Formula	System	Method	Remark	Result
gaseous Ir(MeCp)(C2H4)2	name: bis(ethylene)(methylcyclopentadienyl)iridium	G0W0@ωB97X-D3(BJ)//ωB97X-D3(BJ)	not checked against measurements	vertical ionization energy from occupied level 1 (counted from the HOMO, degenerate levels as one) 7.4 eV; vertical ionization energy from occupied level 2 (counted from the HOMO, degenerate levels as one) 7.7 eV; vertical ionization energy from occupied level 3 (counted from the HOMO, degenerate levels as one) 8.0 eV; vertical ionization energy from occupied level 4 (counted from the HOMO, degenerate levels as one) 8.9 eV; vertical ionization energy from occupied level 5 (counted from the HOMO, degenerate levels as one) 9.0 eV; vertical ionization energy from occupied level 6 (counted from the HOMO, degenerate levels as one) 10.3 eV
gaseous ZrCl(OEt)	name: chloro(ethoxo)zirconium	G0W0@ωB97X-D3(BJ)//ωB97X-D3(BJ)	not checked against measurements; a ground state's spin is unsure	vertical ionization energy from occupied level 1 (counted from the HOMO, degenerate levels as one) 6.8 eV; vertical ionization energy from occupied level 2 (counted from the HOMO, degenerate levels as one) 7.0 eV; vertical ionization energy from occupied level 3 (counted from the HOMO, degenerate levels as one) 11.0 eV; vertical ionization energy from occupied level 4 (counted from the HOMO, degenerate levels as one) 11.4 eV; vertical ionization energy from occupied level 5 (counted from the HOMO, degenerate levels as one) 12.0 eV; vertical ionization energy from occupied level 6 (counted from the HOMO, degenerate levels as one) 13.8 eV
gaseous Ni(CO)2(NMe3)	name: dicarbonyl(trimethylamine)nickel	G0W0@ωB97X-D3(BJ)//ωB97X-D3(BJ)	not checked against measurements	vertical ionization energy from occupied level 1 (counted from the HOMO, degenerate levels as one) 7.0 eV; vertical ionization energy from occupied level 2 (counted from the HOMO, degenerate levels as one) 7.2 eV; vertical ionization energy from occupied level 3 (counted from the HOMO, degenerate levels as one) 7.2 eV; vertical ionization energy from occupied level 4 (counted from the HOMO, degenerate levels as one) 7.3 eV; vertical ionization energy from occupied level 5 (counted from the HOMO, degenerate levels as one) 7.7 eV; vertical ionization energy from occupied level 6 (counted from the HOMO, degenerate levels as one) 10.8 eV
gaseous MoBr(CO)	name: bromo(carbonyl)molybdenum	G0W0@ωB97X-D3(BJ)//ωB97X-D3(BJ)	not checked against measurements	vertical ionization energy from occupied level 1 (counted from the HOMO, degenerate levels as one) 8.6 eV; vertical ionization energy from occupied level 2 (counted from the HOMO, degenerate levels as one) 8.8 eV; vertical ionization energy from occupied level 3 (counted from the HOMO, degenerate levels as one) 9.4 eV; vertical ionization energy from occupied level 4 (counted from the HOMO, degenerate levels as one) 10.1 eV; vertical ionization energy from occupied level 5 (counted from the HOMO, degenerate levels as one) 10.8 eV; vertical ionization energy from occupied level 6 (counted from the HOMO, degenerate levels as one) 10.9 eV
gaseous RuF	name: ruthenium monofluoride	G0W0@ωB97X-D3(BJ)//ωB97X-D3(BJ)	not checked against measurements	vertical ionization energy from occupied level 1 (counted from the HOMO, degenerate levels as one) 7.9 eV; vertical ionization energy from occupied level 2 (counted from the HOMO, degenerate levels as one) 8.8 eV; vertical ionization energy from occupied level 3 (counted from the HOMO, degenerate levels as one) 9.3 eV; vertical ionization energy from occupied level 4 (counted from the HOMO, degenerate levels as one) 10.0 eV; vertical ionization energy from occupied level 5 (counted from the HOMO, degenerate levels as one) 12.3 eV; vertical ionization energy from occupied level 6 (counted from the HOMO, degenerate levels as one) 12.9 eV
gaseous Ir(NH3)	name: ammineiridium	G0W0@ωB97X-D3(BJ)//ωB97X-D3(BJ)	not checked against measurements	vertical ionization energy from occupied level 1 (counted from the HOMO, degenerate levels as one) 6.3 eV; vertical ionization energy from occupied level 2 (counted from the HOMO, degenerate levels as one) 6.8 eV; vertical ionization energy from occupied level 3 (counted from the HOMO, degenerate levels as one) 7.0 eV; vertical ionization energy from occupied level 4 (counted from the HOMO, degenerate levels as one) 7.2 eV; vertical ionization energy from occupied level 5 (counted from the HOMO, degenerate levels as one) 7.2 eV; vertical ionization energy from occupied level 6 (counted from the HOMO, degenerate levels as one) 7.5 eV
gaseous SiF(NH2)3	name: triaminofluorosilane	G0W0@ωB97X-D3(BJ)//ωB97X-D3(BJ)	-	vertical ionization energy from occupied level 1 (counted from the HOMO, degenerate levels as one) 9.8 eV; vertical ionization energy from occupied level 2 (counted from the HOMO, degenerate levels as one) 10.5 eV; vertical ionization energy from occupied level 3 (counted from the HOMO, degenerate levels as one) 11.0 eV; vertical ionization energy from occupied level 4 (counted from the HOMO, degenerate levels as one) 14.0 eV; vertical ionization energy from occupied level 5 (counted from the HOMO, degenerate levels as one) 14.0 eV; vertical ionization energy from occupied level 6 (counted from the HOMO, degenerate levels as one) 15.4 eV
gaseous RhH2Cl	name: chlorodihydridorhodium	G0W0@ωB97X-D3(BJ)//ωB97X-D3(BJ)	not checked against measurements; a species has a lower, rearranged form	vertical ionization energy from occupied level 1 (counted from the HOMO, degenerate levels as one) 9.5 eV; vertical ionization energy from occupied level 2 (counted from the HOMO, degenerate levels as one) 9.6 eV; vertical ionization energy from occupied level 3 (counted from the HOMO, degenerate levels as one) 10.3 eV; vertical ionization energy from occupied level 4 (counted from the HOMO, degenerate levels as one) 12.0 eV; vertical ionization energy from occupied level 5 (counted from the HOMO, degenerate levels as one) 12.1 eV; vertical ionization energy from occupied level 6 (counted from the HOMO, degenerate levels as one) 12.6 eV
gaseous SnCl2Br2	name: dibromodichlorotin	G0W0@ωB97X-D3(BJ)//ωB97X-D3(BJ)	-	vertical ionization energy from occupied level 1 (counted from the HOMO, degenerate levels as one) 11.5 eV
gaseous GaCl3(NMe3)	name: trichloro(trimethylamine)gallium	G0W0@ωB97X-D3(BJ)//ωB97X-D3(BJ)	-	vertical ionization energy from occupied level 1 (counted from the HOMO, degenerate levels as one) 11.0 eV
gaseous MoO2Cl2(py)	name: dichlorodioxo(pyridine)molybdenum	G0W0@ωB97X-D3(BJ)//ωB97X-D3(BJ)	not checked against measurements	vertical ionization energy from occupied level 1 (counted from the HOMO, degenerate levels as one) 10.5 eV; vertical ionization energy from occupied level 2 (counted from the HOMO, degenerate levels as one) 10.7 eV; vertical ionization energy from occupied level 3 (counted from the HOMO, degenerate levels as one) 11.0 eV; vertical ionization energy from occupied level 4 (counted from the HOMO, degenerate levels as one) 11.4 eV; vertical ionization energy from occupied level 5 (counted from the HOMO, degenerate levels as one) 11.5 eV; vertical ionization energy from occupied level 6 (counted from the HOMO, degenerate levels as one) 11.6 eV
gaseous GeCl4(NHMe2)	name: tetrachloro(dimethylamine)germanium	G0W0@ωB97X-D3(BJ)//ωB97X-D3(BJ)	-	vertical ionization energy from occupied level 1 (counted from the HOMO, degenerate levels as one) 10.8 eV; vertical ionization energy from occupied level 2 (counted from the HOMO, degenerate levels as one) 11.2 eV; vertical ionization energy from occupied level 3 (counted from the HOMO, degenerate levels as one) 11.4 eV; vertical ionization energy from occupied level 4 (counted from the HOMO, degenerate levels as one) 11.7 eV; vertical ionization energy from occupied level 5 (counted from the HOMO, degenerate levels as one) 12.2 eV; vertical ionization energy from occupied level 6 (counted from the HOMO, degenerate levels as one) 13.6 eV
gaseous HfF(NMe2)3	name: tris(dimethylamido)fluorohafnium	G0W0@ωB97X-D3(BJ)//ωB97X-D3(BJ)	not checked against measurements	vertical ionization energy from occupied level 1 (counted from the HOMO, degenerate levels as one) 8.4 eV; vertical ionization energy from occupied level 2 (counted from the HOMO, degenerate levels as one) 11.2 eV; vertical ionization energy from occupied level 3 (counted from the HOMO, degenerate levels as one) 13.1 eV; vertical ionization energy from occupied level 4 (counted from the HOMO, degenerate levels as one) 13.1 eV; vertical ionization energy from occupied level 5 (counted from the HOMO, degenerate levels as one) 13.6 eV; vertical ionization energy from occupied level 6 (counted from the HOMO, degenerate levels as one) 13.8 eV
gaseous RhMe(CO)	name: carbonyl(methyl)rhodium	G0W0@ωB97X-D3(BJ)//ωB97X-D3(BJ)	not checked against measurements	vertical ionization energy from occupied level 1 (counted from the HOMO, degenerate levels as one) 7.7 eV; vertical ionization energy from occupied level 2 (counted from the HOMO, degenerate levels as one) 8.2 eV; vertical ionization energy from occupied level 3 (counted from the HOMO, degenerate levels as one) 9.0 eV; vertical ionization energy from occupied level 4 (counted from the HOMO, degenerate levels as one) 9.4 eV; vertical ionization energy from occupied level 5 (counted from the HOMO, degenerate levels as one) 10.9 eV; vertical ionization energy from occupied level 6 (counted from the HOMO, degenerate levels as one) 14.0 eV
gaseous Sn(tBu)(NMe2)2	name: (tert-butyl)bis(dimethylamido)tin	G0W0@ωB97X-D3(BJ)//ωB97X-D3(BJ)	not checked against measurements	vertical ionization energy from occupied level 1 (counted from the HOMO, degenerate levels as one) 6.8 eV; vertical ionization energy from occupied level 2 (counted from the HOMO, degenerate levels as one) 7.5 eV; vertical ionization energy from occupied level 3 (counted from the HOMO, degenerate levels as one) 8.0 eV; vertical ionization energy from occupied level 4 (counted from the HOMO, degenerate levels as one) 8.2 eV; vertical ionization energy from occupied level 5 (counted from the HOMO, degenerate levels as one) 8.9 eV; vertical ionization energy from occupied level 6 (counted from the HOMO, degenerate levels as one) 9.2 eV
gaseous RhF(NH2)	name: amidofluororhodium	G0W0@ωB97X-D3(BJ)//ωB97X-D3(BJ)	not checked against measurements; a ground state's spin is unsure	vertical ionization energy from occupied level 1 (counted from the HOMO, degenerate levels as one) 9.5 eV; vertical ionization energy from occupied level 2 (counted from the HOMO, degenerate levels as one) 9.5 eV; vertical ionization energy from occupied level 3 (counted from the HOMO, degenerate levels as one) 9.8 eV; vertical ionization energy from occupied level 4 (counted from the HOMO, degenerate levels as one) 10.2 eV; vertical ionization energy from occupied level 5 (counted from the HOMO, degenerate levels as one) 11.1 eV; vertical ionization energy from occupied level 6 (counted from the HOMO, degenerate levels as one) 11.4 eV
gaseous SnF4(AsH3)	name: (arsine)tetrafluorotin	G0W0@ωB97X-D3(BJ)//ωB97X-D3(BJ)	-	vertical ionization energy from occupied level 1 (counted from the HOMO, degenerate levels as one) 12.0 eV
gaseous GaMe2(CF3)	name: dimethyl(trifluoromethyl)gallium	G0W0@ωB97X-D3(BJ)//ωB97X-D3(BJ)	-	vertical ionization energy from occupied level 1 (counted from the HOMO, degenerate levels as one) 10.7 eV
gaseous cyclohexene	-	G0W0@ωB97X-D3(BJ)//ωB97X-D3(BJ)	-	vertical ionization energy from occupied level 1 (counted from the HOMO, degenerate levels as one) 9.3 eV; vertical ionization energy from occupied level 2 (counted from the HOMO, degenerate levels as one) 11.1 eV; vertical ionization energy from occupied level 3 (counted from the HOMO, degenerate levels as one) 11.5 eV; vertical ionization energy from occupied level 4 (counted from the HOMO, degenerate levels as one) 11.9 eV; vertical ionization energy from occupied level 5 (counted from the HOMO, degenerate levels as one) 13.4 eV; vertical ionization energy from occupied level 6 (counted from the HOMO, degenerate levels as one) 13.4 eV
gaseous GeH(NMe2)	name: (dimethylamido)hydridogermanium	G0W0@ωB97X-D3(BJ)//ωB97X-D3(BJ)	-	vertical ionization energy from occupied level 1 (counted from the HOMO, degenerate levels as one) 8.8 eV; vertical ionization energy from occupied level 2 (counted from the HOMO, degenerate levels as one) 9.1 eV; vertical ionization energy from occupied level 3 (counted from the HOMO, degenerate levels as one) 11.8 eV; vertical ionization energy from occupied level 4 (counted from the HOMO, degenerate levels as one) 13.3 eV; vertical ionization energy from occupied level 5 (counted from the HOMO, degenerate levels as one) 14.1 eV; vertical ionization energy from occupied level 6 (counted from the HOMO, degenerate levels as one) 14.7 eV
gaseous LaH2(NH2)	name: amidodihydridolanthanum	G0W0@ωB97X-D3(BJ)//ωB97X-D3(BJ)	not checked against measurements	vertical ionization energy from occupied level 1 (counted from the HOMO, degenerate levels as one) 8.6 eV; vertical ionization energy from occupied level 2 (counted from the HOMO, degenerate levels as one) 9.0 eV; vertical ionization energy from occupied level 3 (counted from the HOMO, degenerate levels as one) 9.4 eV; vertical ionization energy from occupied level 4 (counted from the HOMO, degenerate levels as one) 11.8 eV; vertical ionization energy from occupied level 5 (counted from the HOMO, degenerate levels as one) 15.6 eV; vertical ionization energy from occupied level 6 (counted from the HOMO, degenerate levels as one) 24.3 eV
gaseous MoF5(SH)	name: pentafluoro(sulfanyl)molybdenum	G0W0@ωB97X-D3(BJ)//ωB97X-D3(BJ)	not checked against measurements	vertical ionization energy from occupied level 1 (counted from the HOMO, degenerate levels as one) 11.3 eV; vertical ionization energy from occupied level 2 (counted from the HOMO, degenerate levels as one) 12.2 eV; vertical ionization energy from occupied level 3 (counted from the HOMO, degenerate levels as one) 14.6 eV; vertical ionization energy from occupied level 4 (counted from the HOMO, degenerate levels as one) 14.6 eV; vertical ionization energy from occupied level 5 (counted from the HOMO, degenerate levels as one) 15.0 eV; vertical ionization energy from occupied level 6 (counted from the HOMO, degenerate levels as one) 15.1 eV
gaseous AsO2I	name: iododioxoarsenic	G0W0@ωB97X-D3(BJ)//ωB97X-D3(BJ)	-	vertical ionization energy from occupied level 1 (counted from the HOMO, degenerate levels as one) 11.1 eV; vertical ionization energy from occupied level 2 (counted from the HOMO, degenerate levels as one) 11.4 eV; vertical ionization energy from occupied level 3 (counted from the HOMO, degenerate levels as one) 11.7 eV; vertical ionization energy from occupied level 4 (counted from the HOMO, degenerate levels as one) 11.9 eV; vertical ionization energy from occupied level 5 (counted from the HOMO, degenerate levels as one) 12.1 eV; vertical ionization energy from occupied level 6 (counted from the HOMO, degenerate levels as one) 14.1 eV
gaseous ZrCl3(NSi2H6)	name: trichloro(disilylamido)zirconium	G0W0@ωB97X-D3(BJ)//ωB97X-D3(BJ)	not checked against measurements	vertical ionization energy from occupied level 1 (counted from the HOMO, degenerate levels as one) 10.7 eV; vertical ionization energy from occupied level 2 (counted from the HOMO, degenerate levels as one) 11.6 eV; vertical ionization energy from occupied level 3 (counted from the HOMO, degenerate levels as one) 12.0 eV; vertical ionization energy from occupied level 4 (counted from the HOMO, degenerate levels as one) 12.3 eV; vertical ionization energy from occupied level 5 (counted from the HOMO, degenerate levels as one) 12.6 eV; vertical ionization energy from occupied level 6 (counted from the HOMO, degenerate levels as one) 13.0 eV
gaseous CoCl2(NMe3)	name: dichloro(trimethylamine)cobalt	G0W0@ωB97X-D3(BJ)//ωB97X-D3(BJ)	not checked against measurements	vertical ionization energy from occupied level 1 (counted from the HOMO, degenerate levels as one) 9.7 eV; vertical ionization energy from occupied level 2 (counted from the HOMO, degenerate levels as one) 9.9 eV; vertical ionization energy from occupied level 3 (counted from the HOMO, degenerate levels as one) 10.2 eV; vertical ionization energy from occupied level 4 (counted from the HOMO, degenerate levels as one) 10.4 eV; vertical ionization energy from occupied level 5 (counted from the HOMO, degenerate levels as one) 10.5 eV; vertical ionization energy from occupied level 6 (counted from the HOMO, degenerate levels as one) 11.0 eV
gaseous c-C4F6	name: hexafluorocyclobutene	G0W0@ωB97X-D3(BJ)//ωB97X-D3(BJ)	-	vertical ionization energy from occupied level 1 (counted from the HOMO, degenerate levels as one) 11.7 eV; vertical ionization energy from occupied level 2 (counted from the HOMO, degenerate levels as one) 12.7 eV; vertical ionization energy from occupied level 3 (counted from the HOMO, degenerate levels as one) 14.7 eV; vertical ionization energy from occupied level 4 (counted from the HOMO, degenerate levels as one) 15.4 eV; vertical ionization energy from occupied level 5 (counted from the HOMO, degenerate levels as one) 15.6 eV; vertical ionization energy from occupied level 6 (counted from the HOMO, degenerate levels as one) 16.1 eV
gaseous V(OiPr)2	name: diisopropoxovanadium	G0W0@ωB97X-D3(BJ)//ωB97X-D3(BJ)	not checked against measurements	vertical ionization energy from occupied level 1 (counted from the HOMO, degenerate levels as one) 7.3 eV; vertical ionization energy from occupied level 2 (counted from the HOMO, degenerate levels as one) 7.9 eV; vertical ionization energy from occupied level 3 (counted from the HOMO, degenerate levels as one) 10.0 eV; vertical ionization energy from occupied level 4 (counted from the HOMO, degenerate levels as one) 10.5 eV; vertical ionization energy from occupied level 5 (counted from the HOMO, degenerate levels as one) 12.8 eV; vertical ionization energy from occupied level 6 (counted from the HOMO, degenerate levels as one) 12.9 eV
gaseous SiH2(C2H4)	name: (ethylene)dihydridosilicon	G0W0@ωB97X-D3(BJ)//ωB97X-D3(BJ)	-	vertical ionization energy from occupied level 1 (counted from the HOMO, degenerate levels as one) 9.4 eV; vertical ionization energy from occupied level 2 (counted from the HOMO, degenerate levels as one) 10.8 eV; vertical ionization energy from occupied level 3 (counted from the HOMO, degenerate levels as one) 12.7 eV; vertical ionization energy from occupied level 4 (counted from the HOMO, degenerate levels as one) 13.1 eV; vertical ionization energy from occupied level 5 (counted from the HOMO, degenerate levels as one) 14.7 eV; vertical ionization energy from occupied level 6 (counted from the HOMO, degenerate levels as one) 15.8 eV
gaseous RhI	name: rhodium monoiodide	G0W0@ωB97X-D3(BJ)//ωB97X-D3(BJ)	not checked against measurements	vertical ionization energy from occupied level 1 (counted from the HOMO, degenerate levels as one) 8.4 eV; vertical ionization energy from occupied level 2 (counted from the HOMO, degenerate levels as one) 8.6 eV; vertical ionization energy from occupied level 3 (counted from the HOMO, degenerate levels as one) 9.3 eV; vertical ionization energy from occupied level 4 (counted from the HOMO, degenerate levels as one) 9.9 eV; vertical ionization energy from occupied level 5 (counted from the HOMO, degenerate levels as one) 10.3 eV; vertical ionization energy from occupied level 6 (counted from the HOMO, degenerate levels as one) 10.4 eV
gaseous MoMe6	name: hexamethylmolybdenum	G0W0@ωB97X-D3(BJ)//ωB97X-D3(BJ)	not checked against measurements	vertical ionization energy from occupied level 1 (counted from the HOMO, degenerate levels as one) 8.8 eV; vertical ionization energy from occupied level 2 (counted from the HOMO, degenerate levels as one) 9.4 eV; vertical ionization energy from occupied level 3 (counted from the HOMO, degenerate levels as one) 10.4 eV; vertical ionization energy from occupied level 4 (counted from the HOMO, degenerate levels as one) 11.1 eV; vertical ionization energy from occupied level 5 (counted from the HOMO, degenerate levels as one) 12.5 eV; vertical ionization energy from occupied level 6 (counted from the HOMO, degenerate levels as one) 13.7 eV
gaseous CoF3	name: cobalt trifluoride	G0W0@ωB97X-D3(BJ)//ωB97X-D3(BJ)	not checked against measurements	vertical ionization energy from occupied level 1 (counted from the HOMO, degenerate levels as one) 13.8 eV; vertical ionization energy from occupied level 2 (counted from the HOMO, degenerate levels as one) 14.1 eV; vertical ionization energy from occupied level 3 (counted from the HOMO, degenerate levels as one) 14.6 eV; vertical ionization energy from occupied level 4 (counted from the HOMO, degenerate levels as one) 15.1 eV; vertical ionization energy from occupied level 5 (counted from the HOMO, degenerate levels as one) 15.1 eV; vertical ionization energy from occupied level 6 (counted from the HOMO, degenerate levels as one) 15.4 eV
gaseous NiOCl	name: chlorooxonickel	G0W0@ωB97X-D3(BJ)//ωB97X-D3(BJ)	not checked against measurements	vertical ionization energy from occupied level 1 (counted from the HOMO, degenerate levels as one) 11.4 eV; vertical ionization energy from occupied level 2 (counted from the HOMO, degenerate levels as one) 11.5 eV; vertical ionization energy from occupied level 3 (counted from the HOMO, degenerate levels as one) 11.5 eV; vertical ionization energy from occupied level 4 (counted from the HOMO, degenerate levels as one) 12.0 eV; vertical ionization energy from occupied level 5 (counted from the HOMO, degenerate levels as one) 12.1 eV; vertical ionization energy from occupied level 6 (counted from the HOMO, degenerate levels as one) 12.6 eV